Computed values

We ran PBEsol on the band of the Ru-C stretch of C bonded to O, Ru and two W (the lower in wavenumber of 2 such; one mode per cell) at the reacting site after the step Ru(dmbd)(CO)3 → Ru(dmbd)(CO)2* + CO* (dmbd = 2,3-dimethylbutadiene) on clean W(110) surface (1.1 nm² surface cell) (remark: the product may have lower forms) and found that its mean length of the stretching bonds is 1.944 Å.
We ran HISS on a substitutional Pt impurity at the Zr site (PtZr) in monoclinic ZrO2 (P21/c) (total magnetic moment 1 μB for q = +1 and 0 μB for q = 0) (remark: the carrier changes its orbital on the way; the host also self-traps holes; such barriers missed their lab check, and real ones can be far lower) and found that its Marcus capture barrier (hole capture at charge 0) is 0.01 eV.
When the O adatom on the (110) surface of RuAl (Pm-3m) (unreconstructed, with the step along [1-11], on the vicinal (5 4 -1) surface with terraces 10.9 Å wide, one O per 10.3 Å of step, with O at the step, bonded to 1 Al of the step's edge, 1 Ru of the step's edge and 1 Ru of the step's foot) is calculated with PBEsol (remark: not checked against measurements; on a coarse k-mesh; may be a saddle), the energy above its best site at the step is 0.20 eV.
We ran RPBE//rev-vdW-DF2 on dmap adsorbed on Al-terminated θ-CuAl2(001) precovered with 10.9 O per nm² (1.83 nm² cell, dmap: 1-dimethylamino-2-propoxide) (remark: the same calculation in rev-vdW-DF2 missed its lab check on clean surfaces; the surface itself rearranges; the layer has a lower arrangement that the search missed) and found that its formation energy (against CH4(g), H2O(g), NH3(g) and H2(g)) is 4.31 eV.
When a NaCl-type MgO–ZnO superlattice with (111) orientation (3/1 cation-plane sequence, zero-stress R-3m monodomain, pseudocubic convention a ≤ b ≤ c, fixed-strain response at 0 K) is calculated with PBEsol (remark: not checked against measurements; r2SCAN+rVV10 misses the rise in permittivity seen in real (Be,Mg)O films), the permittivity between fields of ±1 MV/cm (normal to the layers) is 12.0, the polarization induced by 1 MV/cm (normal to the layers) is 0.97 μC/cm² and the energy density stored at 1 MV/cm (normal to the layers) is 0.49 J/cm³.
When a 2-atom Ru cluster on bare monoclinic WO3(001) (lowest form found, unreacted with the surface) is calculated with r2SCAN+rVV10 (remark: this method missed its lab check; an atom lies within the surface), the binding energy per atom against isolated adatoms (positive if bound) is 0.34 eV, the energy to detach one atom as an isolated adatom is 0.67 eV, the energy per atom relative to the bulk metal is 2.74 eV and the binding energy per atom against free atoms (positive if bound) is 3.93 eV.
We ran HSE06 ΔSCF on r2SCAN geometries on a Zn atom (with a share of the trapped electrons; neighbours O at 1.99, 1.99 and 2.02 Å; nearest metal Zn at 2.43 Å; 1.76 Å from the defect) at an O vacancy holding one H (charge -1; as H on metal; the missing O was bonded to 4 Zn; nearest metals Zn at 1.8 Å, Zn at 1.8 Å, Zn at 2.0 Å, Zn at 2.2 Å and Ga at 3.1 Å) in amorphous Ga-Zn-O with Ga:Zn = 1:2 (remark: not checked against measurements; a learned potential made the glass; it may ionize in a larger cell; metals trap two of the electrons, and in HSE06 such forms are almost never as stable as charge +1; without the cell's charged background, about 0.2 eV higher per unit of positive charge) and found that its core-level Zn 2p binding-energy shift (relative to its element's mean in the defect-free film) is -0.67 eV.
We ran HSE06 on r2SCAN geometries on an O atom (bonded to 4 In; 3.00 Å from the defect) at an O vacancy (charge 0; the missing O was bonded to 1 In and 2 Ga; nearest metals Ga at 1.7 Å, Ga at 1.8 Å, In at 2.6 Å, In at 3.2 Å and Zn at 3.5 Å) in a-In–Ga–Zn–O with cation ratio In:Ga:Zn = 2:3:1 (remark: such values missed their lab check; a learned potential made the glass) and found that its quadrupole coupling C_Q of ¹⁷O is 1.38 MHz.
We ran optB86b-vdW on r2SCAN geometries on a substitutional Cr impurity at the Ti site (CrTi) in Ti2AlC (P63/mmc) and found that its magnetic moment of Cr is 0 μB.
When a substitutional Ag impurity at the Ge site (AgGe) in tetragonal GeO2 (μ_tot(q = +1) = 0 μB, μ_tot(q = 0) = 1 μB, q = +1 in a metastable atomic configuration) is calculated with r2SCAN (remark: this method missed its lab check), the transition level above valence band (+1/0) is 0.23 eV and the transition level below conduction band (+1/0) is 2.28 eV.
When Mo(CO)3(ads) → Mo(CO)2(ads) + CO(ads) on Mo/Si-terminated t-MoSi2(110) is calculated with rev-vdW-DF2 (remark: this method missed its lab check; no saddle, and the path may rise further), the energy of the proposed path's top above the adsorbed reactant is 0.59 eV.
We ran LAK with a full core hole on r2SCAN geometries on an O atom (of a hydroxyl; neighbours Ga at 1.86 Å (which has 4 O), Ga at 1.93 Å (4 O); H at 0.997 Å; 1.0 Å from the defect) at interstitial H (charge +1; as a hydroxyl; nearest metals Ga at 2.4 Å, Ga at 2.5 Å, Zn at 2.9 Å, Zn at 3.1 Å and Ga at 3.2 Å) in a-InGaZnO4 at a low density of 5.24 g/cm³ (1 eV line broadening, absolute energy scale set by the measured peak of ZnO) (remark: not checked against measurements; a learned potential made the glass) and found that its peak cross-section of the O K-edge absorption (1st of 2 peaks) is 1.46 Mb and its peak cross-section of the O K-edge absorption (2nd of 2 peaks) is 0.47 Mb.